With r2SCAN+rVV10, we obtain for Ga(acac)3 adsorbed on the clean Cu(111) surface (coverage 0.67 per nm², intact) a net Bader charge on the adsorbate of -0.12 e and a work function change on adsorption of -1.72 eV.
With r2SCAN on HSE06 geometries, we obtain for a N_O center in wurtzite ZnO (charge 0, spin 1/2, about Cs symmetry, nucleus: Zn with 1 N at 1.96 Å and 3 O at 1.97 to 1.99 Å, 1.96 Å from the atom with the most spin) (remark: its structure isn't quite that of the measured centre; the isotropic part lacks core polarization) an isotropic ⁶⁷Zn hyperfine coupling a of -17.4 MHz and an axial ⁶⁷Zn hyperfine coupling b (A∥ = a + 2b) of 4.92 MHz.
With r2SCAN-D4//ωB97X-D3(BJ), we obtain for the gas-phase dissociation SnMe3(NEt2) → SnMe2(NEt2) + CH3 (remark: not checked against measurements) a bond dissociation energy at 0 K of 2.48 eV.
With optB86b-vdW, we obtain for an R-type WS2 homobilayer switching from AbA BcB to AbA CaC stacking by interlayer sliding (at -4% biaxial strain, sites lettered from the bottom, anions in capitals) (remark: not checked against measurements) a lattice constant (fixed at the lone layer's with this strain) of 3.042 Å, a change in the electrostatic potential step (vacuum above minus below) of 85.7 mV, a switchable 2D polarization (half the magnitude of the change in the vertical dipole per area) of 0.379 pC/m, a 2D elastic constant C11 of one layer of 204.3 N/m and a 2D elastic constant C12 of one layer of 40.7 N/m.
With HSE06-D3(BJ)//r2SCAN+rVV10, we obtain for the etch step (*Si)SiF3 + HF(g) + HF(g) → *SiH + HF(g) + SiF4(g) (HF breaking the last Si-Si back bond, with a second HF as the proton's relay; once the site has reacted with 2 HF) on Si(100)(2×1)-H, one H atop each dimer atom (1.18 nm² cell) (remark: not checked against measurements) a co-adsorption energy of both molecules before reaction (negative if bound) of -0.62 eV, a reaction energy (from the separated reactants to the separated products) of -1.29 eV, a reaction energy (from the separated reactants to the adsorbed products, before desorption) of -1.77 eV and a desorption energy of both gaseous products of 0.49 eV.
Calculations on the reaction O-H* + Hf(NMe2)4 → O-Hf(NMe2)3* + HNMe2 (Hf(NMe2)4 = tetrakis(dimethylamido)hafnium) at a full inhibitor layer of trimethoxy(phenyl)silane (bound by SiPh(OMe)3 + H* → SiC8H11O2* + CH4O; 2.1 per nm²), less one molecule per cell, on amorphous SiO2 with 4.1 OH per nm² (1.45 nm² cell) with optB88-vdW//r2SCAN+rVV10 (remark: not checked against measurements; one patch of a glass that a learned potential made; the reference layer relaxed to a lower form; the slab has a lower form) yield a reaction energy (from the separated reactants to the adsorbed products) of -2.46 eV and a reaction energy (from the separated reactants to the separated products) of -1.74 eV.
With a mean-field microkinetic model on rev-vdW-DF2 (worse than guessing on published processes), we obtain for thermal ALD of Ir on Ir(111) from Ir(acac)(CO)2, then AlH3(N(CH3)3) (doses: 10 Pa for 2 s then 100 Pa for 10 s, with 5 s purges, acac: acetylacetonate) (remark: this model missed its lab check; the model has no sink for the precursor's carbon, so any that stays limits growth; by-products leave only because the model's crowding weakens their binding; the cycles deposit an excess of the co-reactant's metal, with solid AlN favoured; the co-reactant alone keeps depositing its own metal) a net Ir growth per cycle (200 °C) of 0.014 atoms/nm².
Calculations on bare diamond(100), with symmetric dimers (2×1) with r2SCAN on r2SCAN+rVV10 geometries yield an electronic dielectric constant (in the middle of a thin slab, along its normal) of 6.2.
Calculations on WSi2 [I4/mmm] (C11b structure, under a constant hydrostatic pressure of 8 GPa, in tension along [001], other stresses relaxed, stress and strain counted from the hydrostatic state) with r2SCAN meta-GGA (remark: not checked against measurements; approximate; only a few wavevectors were tested) yield a true stress at the first instability (by a soft phonon) of 38.0 GPa and an engineering tensile strain at the first instability of 9.7 %.
With B2GP-PLYP-D3(BJ)//ωB97X-D3(BJ), we obtain for the gas-phase dissociation Mn(iPr-amd) → Mn + iPr-amd (iPr-amd: N,N'-diisopropylacetamidinato) (remark: not checked against measurements) a bond dissociation energy at 0 K of 2.83 eV.
With dielectric-dependent range-separated hybrid r2SCAN, we obtain for free-standing 1T-SnSe2 monolayer with S at the Se site (remark: the defect holds the carrier little better than the perfect sheet does; such values missed their lab check) a transition level above valence band (+2/0) of 0.24 eV, a transition level below conduction band (+2/0) of 2.12 eV and a transition level relative to the vacuum level (+2/0) of -6.81 eV.
Calculations on the reaction HfI3* → HfI2* + I* on Si-terminated HfSi(210) (axes b < c < a) with rev-vdW-DF2 yield a Hf-I distance in the transition state (breaking bond) of 4.19 Å, a magnitude of the transition state's imaginary frequency (rigid slab) of 25 cm-1, a net Bader charge on the adsorbate in the transition state of -0.37 e and a zero-point correction to the forward barrier of -0.01 eV.
With PBEsol (partly with r2SCAN force constants) + T-matrix and Boltzmann transport, we obtain for a Ti_Ga center in cubic GaAs (charge +1, no free-carrier scattering, 1e20 defects/cm³) (remark: the same calculation in r2SCAN missed its lab check on dopants that give free carriers; the defect's scattering is probably a little low; from a small supercell, whose images affect the defect strongly) a mean phonon-defect scattering rate (0.5 THz) of 0.099 ns⁻¹, a mean phonon-defect scattering rate (1 THz) of 2.3 ns⁻¹, a mean phonon-defect scattering rate (1.5 THz) of 22 ns⁻¹, a mean phonon-defect scattering rate (2 THz) of 57 ns⁻¹, a mean phonon-defect scattering rate (3 THz) of 40 ns⁻¹ and a mean phonon-defect scattering rate (4 THz) of 7.9 ns⁻¹.
Calculations on Ga on Si's site in beta-Si3N4 [P63/m] (net spin 1 μB at charge 0 and 0 μB at charge -1) with HISS (remark: such barriers missed their lab check, and real ones can be far lower) yield a Marcus capture barrier (hole capture at charge -1) of 0.00 eV.
With ωB97X-D3(BJ), we obtain for gaseous SiPhF3 (name: trifluoro(phenyl)silane) a Si-C distance (center to ligand) of 1.830 Å, a Si-F distance (center to ligand) of 1.584 Å, a smallest C-Si-F angle of 111 degrees, a largest C-Si-F angle of 113 degrees, a smallest F-Si-F angle of 106 degrees and a largest F-Si-F angle of 108 degrees.
Calculations on the conversion of H2O* and O* into 2 OH* on CoSi2(110) terminated by both cobalt and silicon with harmonic transition-state theory on r2SCAN+rVV10//rev-vdW-DF2 (remark: the same calculation in rev-vdW-DF2 missed its lab check on barriers) yield a log10 of the forward rate constant in s⁻¹ (200 °C, per site at unit coverages) of 10.8, a log10 of the forward rate constant in s⁻¹ (300 °C, per site at unit coverages) of 10.8, a log10 of the forward rate constant in s⁻¹ (400 °C, per site at unit coverages) of 10.9 and a log10 of the backward rate constant in s⁻¹ (300 °C, per site at unit coverages) of 9.4.
With LAK on r2SCAN geometries, we obtain for an In atom (bonded to 5 O at 2.06 to 2.28 Å) in InGaZnO4 in the amorphous state (defect-free, quenched sample 2) (remark: such values missed their lab check, which had only other elements; a learned potential made the glass; the sign means little, as η is near 1) a quadrupole coupling C_Q of ¹¹⁵In of 181 MHz.
With r2SCAN-D4//ωB97X-D3(BJ), we obtain for the gas-phase dissociation SiF(OMe) → SiF + OCH3 (remark: not checked against measurements) a bond dissociation energy at 0 K of 4.74 eV.
Calculations on the reaction Al (second layer) + Ge (top layer) → Al (top layer) + Ge (second layer) (direct exchange between the top two layers; the two bonded atoms swap places directly, with no adatom or vacancy to help) on 2×1-reconstructed clean Ge(001) (2.56 nm² cell) with r2SCAN+rVV10 (remark: not checked against measurements) yield a reaction energy of -0.38 eV.
With HSE06 hybrid DFT, we obtain for oxygen vacancy in amorphous Ga–Zn–O (Ga:Zn = 1:2) (mean over 9 sites with 1 Ga + 3 Zn around the O site) (remark: a learned potential made the glass; probably too shallow; leaves out levels buried in the valence band) a filled Kohn-Sham defect level relative to the conduction band minimum (charge 0) of -1.70 eV.
With HSE06 on r2SCAN geometries, we obtain for an O atom (bonded to 3 In and 1 Zn at 2.01 to 2.27 Å) in amorphous multicomponent oxide with In, Ga and Zn cations in a mole ratio of 4:1:1 (defect-free, quenched sample 2) (remark: such values missed their lab check; a learned potential made the glass) a quadrupole coupling C_Q of ¹⁷O of -1.38 MHz.
With TASK, we obtain for an O vacancy near the interface of HfO2/SiO2 on Si(001) (0.1 Å into the amorphous HfO2 from interface 2, the first interface of SiO2 with HfO2, at a site bonded to 2 Hf + 1 Si) (remark: one site in one model; one charge is only metastable; the defect moves or rebonds away from this site; includes a wider rearrangement of the stack; not converged with the cell's size; a lower structure may be missing; the same calculation in HSE06 missed its lab check) a transition level above valence band of Si (+2/+1) of 2.02 eV.
With B2GP-PLYP-D3(BJ)//ωB97X-D3(BJ), we obtain for the gas-phase dissociative ionization e⁻ + AsHPh → AsH⁺ + Ph + 2 e⁻ (remark: not checked against measurements) a thermochemical threshold energy at 0 K of 12.56 eV.
With PBE0-D3(BJ), we obtain for the gas-phase reaction AlMe2Cl(OH2) → AlMe2Cl + H2O (remark: this method missed its lab check) a bond dissociation enthalpy at 298 K of 80.2 kJ/mol and a reaction entropy at 298 K and 1 bar of 136 J/(mol K).
Calculations on a neutral Na atom interacting with a neutral Zn atom in vacuum (lowest electronic state found, spin-unrestricted) with scalar-relativistic r2SCAN yield a net number of unpaired spins (0.45 Å apart) of 1, a net number of unpaired spins (0.5 Å apart) of 3, a net number of unpaired spins (0.6 Å apart) of 3, a net number of unpaired spins (0.7 Å apart) of 3, a net number of unpaired spins (0.8 Å apart) of 3 and a net number of unpaired spins (0.9 Å apart) of 1.
With CCSD(T)//ωB97X-D3(BJ), we obtain for gaseous GeH2 (name: germylene) (remark: not checked against measurements) an adiabatic ionization energy (the cation is in loosely held pieces) of 8.89 eV, a vertical electron affinity of 1.03 eV, an adiabatic electron affinity of 1.06 eV and an anion vertical detachment energy of 1.05 eV.
With harmonic transition-state theory on r2SCAN+rVV10//rev-vdW-DF2, we obtain for the bond scission of adsorbed MoOF that gives MoF* and O* on molybdenum (111) (remark: the same calculation in rev-vdW-DF2 missed its lab check on barriers) a log10 of the forward rate constant in s⁻¹ (200 °C) of 3.7, a log10 of the forward rate constant in s⁻¹ (300 °C) of 5.4, a log10 of the forward rate constant in s⁻¹ (400 °C) of 6.5 and a log10 of the backward rate constant in s⁻¹ (300 °C, per site at unit coverages) of 6.8.
With PW6B95-D3(BJ)//ωB97X-D3(BJ), we obtain for the gas-phase protolysis NbF5 + H2O2 → Nb(OOH)F4 + HF (remark: the same calculation in ωB97M-V missed its lab check on activation energies) an activation enthalpy at 298 K (from separated reactants, singlet path) of 23.2 kJ/mol.
Calculations on the reaction Si(nPr)Cl3 → SiC3H7Cl2* + Cl* (Si(nPr)Cl3 = trichloro(propyl)silane) on TiN(100) (clean surface) (1.16 nm² cell) with r2SCAN+rVV10 (remark: this method missed its lab check on barriers; its electronic state is in doubt) yield an activation barrier (from the adsorbed state) of 1.36 eV and a transition-state energy (relative to the separated reactants) of -0.55 eV.
With PBEsol ΔSCF on r2SCAN+rVV10 geometries, we obtain for an N atom (in C6H18HfN3; bonded to 2 C and Hf, and to Al of the surface) of the adsorbed product of the step Hf(NMe2)4 → Hf(NMe2)3* + NMe2* on uncovered (111) face of aluminum (coverage 0.91 per nm²) (remark: not checked against measurements; the product may have lower forms) a core-level N 1s binding-energy shift (relative to N bonded to 2 C and Hf in gaseous Hf(NMe2)4, after adding the adsorbate-free surface's work function) of 0.14 eV.
Calculations on the reaction Zr(acac)* + F* + Sn(acac)2(g) → Zr(acac)2* + SnF(acac)(g) at a top Zr atom (originally bonded to already come out onto the surface, 6.4 Å from its site, and has 6 F) on fluorinated m-ZrO2(-111) with 18.0 F/nm² (in a rebuilt form of the surface, 1.33 nm² cell) with HSE06-D3(BJ)//r2SCAN+rVV10 (remark: not checked against measurements; crowded by its periodic images; includes a rearrangement of the surface; the surface has many rebuilt forms, and lower ones may exist; the surface is metastable, as it has a lower form) yield a reaction energy of the ligand's uptake of -0.96 eV.
Calculations on a Fe_i center in tetragonal ordered Ge0.25Si0.75 [#115] (an ordered alloy) with r2SCAN with HSE06 band edges (remark: a lower state may be missing; less sure for a partly filled d or f shell; this method missed its lab check) yield a transition level above valence band (+1/0) of 0.32 eV and a transition level below conduction band (+1/0) of 0.60 eV.